formula  case  functional  remark  result
a-SiO2 with an OH site density of 4.1 sites/nm²  reaction [C2H3O2]* + Ru(cymene)(chd) → [C2H3O2]Ru(cymene)* + chd (Ru(cymene)(chd) = (1,3-cyclohexadiene)(p-cymene)ruthenium) at a full inhibitor layer of acetic acid (bound by AcOH + OH* → C2H3O2* + H2O; 3.4 per nm²), simulation cell cross-section 1.45 nm²  optB88-vdW//r2SCAN+rVV10  not checked against measurements; from a constrained structure, not a true saddle; one patch of a glass that a learned potential made; the products lie above the transition state; the slab has a lower form  transition-state energy referenced to the reactants at infinite separation 1.69 eV
clean (100) surface of TiN  reaction [C5H4N]* + Ru(EtCp)(dmpd) → dmpd* + [C5H4N]Ru(EtCp)* (Ru(EtCp)(dmpd) = (2,4-dimethylpentadienyl)(ethylcyclopentadienyl)ruthenium) at a full inhibitor layer of pyridine (bound by pyridine → C5H4N* + ½ H2; 4.5 per nm²), simulation cell cross-section 1.78 nm²  optB88-vdW//r2SCAN+rVV10  not checked against measurements; from a constrained structure, not a true saddle  transition-state energy referenced to the reactants at infinite separation 6.57 eV; activation energy from the adsorbed state 7.36 eV
pristine W(110)  reaction MoOCl4 → MoOCl3* + Cl* at a full inhibitor layer of trimethoxy(propyl)silane (bound by Si(nPr)(OMe)3 → SiC5H13O2* + CH2O* + ½ H2; 2.0 per nm²), simulation cell cross-section 1.48 nm²  optB88-vdW//r2SCAN+rVV10  not checked against measurements; the inhibitors move aside, over an unknown barrier  transition-state energy referenced to the reactants at infinite separation -2.25 eV
bare Ru(0001)  reaction Ru(tmm)(CO)3 → C7H5O3Ru* + H* (by C-H scission; Ru(tmm)(CO)3 = tricarbonyl(trimethylenemethane)ruthenium) at a full inhibitor layer of CF3COOH (bound by CF3COOH → C2O2F3* + ½ H2; 6.3 per nm²), 1.57 nm² cell  r2SCAN+rVV10  not checked against measurements; a surface atom is drawn up, over an unknown barrier; from a constrained structure, not a true saddle; the inhibitors move aside, over an unknown barrier  transition-state energy referenced to the reactants at infinite separation 6.59 eV; activation energy from the adsorbed state 6.95 eV; transition-state energy difference between the inhibited and uninhibited surfaces (inhibited − uninhibited, each at its best site) 10.22 eV
a-Al2O3 with an OH site density of 7.2 sites/nm²  reaction [C4H9O3P]H* + MoF6 → [C4H9O3P]MoF5* + HF at a full inhibitor layer of butylphosphonic acid (bound by BuPO3H2 + OH* → PC4H10O3* + H2O; 5.4 per nm²), less one molecule per cell,, simulation cell cross-section 1.11 nm²  r2SCAN+rVV10  not checked against measurements; from a constrained structure, not a true saddle; one patch of a glass that a learned potential made; the reference layer relaxed to a lower form; the slab has a lower form  transition-state energy referenced to the reactants at infinite separation -0.33 eV; activation energy from the adsorbed state 0.64 eV
amorphous Si3N4 film surface with NH2 and NH site densities of 4.3 and 4.3 nm⁻², respectively  reaction MoO2Br2 → MoO2Br2* (in which the surface's Si-N bond parts) at a full inhibitor layer of acetylacetone (enol) (bound by Hacac + NH2* → C5H7O2* + NH3; 3.4 per nm²), less one molecule per cell,, simulation cell cross-section 1.16 nm²  HSE06-D3(BJ)//r2SCAN+rVV10  not checked against measurements; an unconfirmed saddle; its edge-sharing tetrahedra may be unusually reactive; one patch of a glass that a learned potential made; the slab has a lower form  transition-state energy referenced to the reactants at infinite separation 0.93 eV; activation energy from the adsorbed state 1.91 eV; transition-state energy difference between the inhibited and uninhibited surfaces (inhibited − uninhibited, each at its best site) 1.36 eV